First-principles data

At the HSE06 level, tetragonal BeO4Zn3 (I-42m) shows a calculated band gap of 3.39 eV.

According to HSE06, orthorhombic AlBa3Bi3 (Cmce) has a calculated band gap of 0.76 eV.

According to r²SCAN, orthorhombic Au8CuIn2 (Immm) has a calculated band gap of 0.00 eV.

At the r²SCAN level, tetragonal AlPd3Sn4Sr2 (P-4m2) shows a calculated band gap of 0.00 eV.